Q: What does PBE+D3(BJ) give for HfSn2S6 (P-3m1, No. 164) (under biaxial strain of -3% in the (0001) plane)?
A: The orientationally averaged effective hole mass (harmonic average) is 0.374 m₀, the strain energy is 21.51 meV per atom and the average in-plane stress (tensile positive) is -5.360 GPa.

Task: estimate the GGA-PBE result for Cs2AgAlF6 (Fm-3m) (remark: doubtful).
Answer: orientationally averaged effective hole mass (harmonic average) 5.822 m₀